Computed values

| crystal | symmetry | method | surface energy γ [J m⁻²] |
|---|---|---|---|
| Al2Mn6MoTi3(11-22) | P3m1 | DFT-r2SCAN | 2.05 |
| NdTe2Tl(10-14) | R-3m | r2SCAN+rVV10 | 0.42 |
| ordered ZrSb0.5P0.5(20-21) | P63/mmc | DFT-r2SCAN | 1.42 |
| OZr3(10-10) | P63/mcm | DFT-r2SCAN | 1.98 |